compound	case	functional	remark	result
interstitially incorporated O2 molecule in amorphous indium-zinc oxide (In:Zn molar ratio of 1:5)	at a site beside a void where it rests at charge 0 as a triplet O2 molecule, with O bonded to no metal, and O bonded to Zn at 2.34 Å	HSE06 (relaxed in HSE06)	a learned potential made the glass; not checked against measurements, and a related check on crystals missed; one site in one model; includes a lasting rearrangement of the glass	effective Hubbard correlation energy U of the defect 1.55 eV
Si dangling bond backed by two C and one N near the nitrided SiO2/4H-SiC(11-20) interface	0.7 Å into the 4H-SiC from interface 1	HSE06	one site in one model; this method failed its lab check	effective electron correlation energy, U_eff, of the defect in charge state 0 1.37 eV
(O2)_i in amorphous In–Ga–Zn–O (In:Ga:Zn = 3:1:2)	mean over sites beside voids	DD-PBE0	a learned potential made the glass; not checked against measurements, and a related check on crystals missed	effective Hubbard correlation energy U of the defect 0.21 eV
oxygen interstitial (O_i) in amorphous InGaZnO4	at a site where it rests at charge 0 as a peroxide ion, with O bonded to Ga at 1.96 Å, Zn at 2.07 Å, In at 2.38 Å, and O bonded to Ga at 2.05 Å, Ga at 2.12 Å, In at 2.38 Å	DD-PBE0	a learned potential made the glass; not checked against measurements, and a related check on crystals missed; a single hole may be bound too weakly; one site in one model; includes a lasting rearrangement of the glass	effective Hubbard correlation energy U of the defect -0.92 eV
one N atom replacing one O atom in amorphous In-Ga oxide (In:Ga atomic ratio 1:2)	at an O site originally bonded to Ga at 1.93 Å, Ga at 1.95 Å, Ga at 1.97 Å, In at 2.15 Å	r²SCAN	a learned potential made the glass; not checked against measurements, and a related check on crystals missed; a single hole may be bound too weakly; one site in one model; may include the glass's own relaxation; includes a lasting rearrangement of the glass	effective Hubbard correlation energy U of the defect 0.41 eV
near-interface V_O in a SiO2/Si3N4 stack	0.4 Å into the amorphous SiO2 from interface 1, at a site bonded to 2 Si	r²SCAN	one site in one model; the carrier is trapped on other atoms nearby; the same calculation in HSE06 missed its lab check	effective electron correlation energy, U_eff, of the defect in charge state 0 3.45 eV; effective electron correlation energy, U_eff, of the defect in charge state -1 0.70 eV
N on O's site in amorphous In-Ga-Zn oxide (In:Ga:Zn = 5:1:6)	at an O site originally bonded to Zn at 1.97 Å, In at 2.05 Å, In at 2.12 Å, Zn at 2.33 Å	HSE06	a learned potential made the glass; not checked against measurements, and a related check on crystals missed; a single hole may be bound too weakly; one site in one model	effective Hubbard correlation energy U of the defect -0.08 eV
one N atom replacing one O atom in amorphous In-Ga oxide (In:Ga atomic ratio 3:1)	at an O site originally bonded to Ga at 1.84 Å, Ga at 1.98 Å, In at 2.24 Å, In at 2.43 Å	r²SCAN	a learned potential made the glass; not checked against measurements, and a related check on crystals missed; a single hole may be bound too weakly; one site in one model	effective Hubbard correlation energy U of the defect -0.25 eV
an O vacancy near the interface of amorphous Hf0.5Zr0.5O2 on amorphous SiO2	5.6 Å into the amorphous Hf0.5Zr0.5O2 from interface 1, at a site bonded to 3 Zr	HISS	one site in one model; not converged with the cell's size; a lower structure may be missing; the same calculation in HSE06 missed its lab check	effective electron correlation energy, U_eff, of the defect in charge state +1 0.27 eV
hole-induced peroxide defect (self-trapped holes, net charge +2) in amorphous In-Ga-Zn oxide of atomic ratio In:Ga:Zn = 4:2:3	on atoms within a few Å of an O site at the top of the valence band, originally bonded to Ga at 1.83 Å, Zn at 1.89 Å, Zn at 1.92 Å	HISS	a learned potential made the glass; not checked against measurements, and a related check on crystals missed; a single hole may be bound too weakly; one site in one model	effective Hubbard correlation energy U of the defect -1.36 eV
oxygen interstitial defect in amorphous In-Ga-Zn oxide of metal composition In:Ga:Zn = 2:3:1	at a site where it rests at charge 0 as a peroxide ion, with O bonded to Ga at 1.95 Å, In at 2.11 Å, and O bonded to Ga at 2.09 Å, In at 2.17 Å, In at 2.27 Å	HSE06	a learned potential made the glass; not checked against measurements, and a related check on crystals missed; a single hole may be bound too weakly; one site in one model; a lower form of another sort isn't counted	effective Hubbard correlation energy U of the defect -1.22 eV
a-InGaZnO (In:Ga:Zn = 3:2:1) with one O atom replaced by N	at an O site originally bonded to Ga at 2.00 Å, In at 2.15 Å, In at 2.17 Å, In at 2.23 Å	r²SCAN	a learned potential made the glass; not checked against measurements, and a related check on crystals missed; a single hole may be bound too weakly; one site in one model	effective Hubbard correlation energy U of the defect 0.19 eV
interstitial O near the interface of amorphous Al2O3 on amorphous InGaZnO4	3.9 Å into the amorphous InGaZnO4 from interface 1, bonded to 1 Ga + 2 O at charge +2, bonded to 1 Ga + 2 In at charge -2	r²SCAN	one site in one model; the same calculation in HSE06 missed its lab check	effective electron correlation energy, U_eff, of the defect in charge state -1 0.11 eV
an interstitial O2 molecule in amorphous In-Ga oxide (In:Ga = 1:1)	at a site beside a void where it rests at charge 0 as a triplet O2 molecule, with O bonded to no metal, and O bonded to In at 2.44 Å	HSE06	a learned potential made the glass; not checked against measurements, and a related check on crystals missed; one site in one model	effective Hubbard correlation energy U of the defect 0.61 eV
interstitial O near the interface of amorphous SiO2 on amorphous InGaZnO4 (model 2)	1.1 Å into the amorphous InGaZnO4 from interface 2, bonded to 2 In + 1 Zn at charge +2, bonded to 2 In + 1 Zn at charge -2	HSE06	one site in one model; the defect moves or rebonds away from this site; this method missed its lab check	effective electron correlation energy, U_eff, of the defect in charge state +1 0.76 eV
N_O in a-Ga2O3	at an O site originally bonded to Ga at 1.86 Å, Ga at 1.90 Å, Ga at 1.92 Å	r²SCAN	a learned potential made the glass; not checked against measurements, and a related check on crystals missed; a single hole may be bound too weakly; one site in one model	effective Hubbard correlation energy U of the defect 0.02 eV
O vacancy near the amorphous ZrO2/amorphous Al2O3 interface	1.7 Å into the amorphous ZrO2 from interface 2, at a site bonded to 1 Al + 2 Zr	HISS	one site in one model; a nearby site is lower; a lower state of another sort isn't counted; includes a wider rearrangement of the stack; the carrier is trapped on other atoms nearby; not converged with the cell's size; a lower structure may be missing; the same calculation in HSE06 missed its lab check	effective electron correlation energy, U_eff, of the defect in charge state +1 0.94 eV
a-InGaZnO (In:Ga:Zn = 4:1:1) with one O atom replaced by N	mean over sites	HISS	a learned potential made the glass; not checked against measurements, and a related check on crystals missed; a single hole may be bound too weakly	effective Hubbard correlation energy U of the defect 0.37 eV
N vacancy near the Si3N4/polar-Al0.25Ga0.75N interfaces	0.8 Å into the Al0.25Ga0.75N from interface 2, the N face, (000-1), of Al0.25Ga0.75N against Si3N4, at a site bonded to 3 Ga + 1 Si	TASK	one site in one model; not converged with the cell's size; the same calculation in HSE06 missed its lab check	effective electron correlation energy, U_eff, of the defect in charge state -2 0.23 eV
H_i in the interfacial region of Si3N4 on Si(001)	4.3 Å into the amorphous Si3N4 from interface 2, bonded to 1 N at charge +1, bonded to 1 Si at charge -1	HSE06	one site in one model; this method missed its lab check	effective electron correlation energy, U_eff, of the defect in charge state 0 -3.46 eV
N on O's site in amorphous In-Ga-Zn oxide (In:Ga:Zn = 1:2:1)	at an O site originally bonded to Ga at 1.85 Å, Zn at 1.94 Å, In at 2.27 Å	HSE06	a learned potential made the glass; not checked against measurements, and a related check on crystals missed; a single hole may be bound too weakly; one site in one model	effective Hubbard correlation energy U of the defect 0.95 eV
interstitial O in amorphous In-Ga-Zn oxide (In:Ga:Zn = 1:3:6)	at a site where it rests at charge 0 as a peroxide ion, with O bonded to Zn at 1.96 Å, Zn at 1.98 Å, and O bonded to Zn at 2.01 Å, Zn at 2.07 Å	DD-PBE0	a learned potential made the glass; not checked against measurements, and a related check on crystals missed; a single hole may be bound too weakly; one site in one model; includes a lasting rearrangement of the glass	effective Hubbard correlation energy U of the defect -0.63 eV
H interstitial near the interface of SiO2 and Si0.75Ge0.25(110) strained to Si	0.6 Å into the Si0.75Ge0.25 from interface 2, bonded to 2 Si at charge +1, bonded to 1 Si at charge -1	HSE06	one site in one model; this method missed its lab check	effective electron correlation energy, U_eff, of the defect in charge state 0 -0.30 eV
V_O near the Al2O3/4H-SiC(0001) interface	0.8 Å into the amorphous Al2O3 from interface 1, the Si face, (0001), of 4H-SiC against Al2O3, at a site bonded to 1 Al + 1 Si	HSE06	one site in one model; includes a wider rearrangement of the stack; a lower structure may be missing; this method missed its lab check	effective electron correlation energy, U_eff, of the defect in charge state +1 -0.17 eV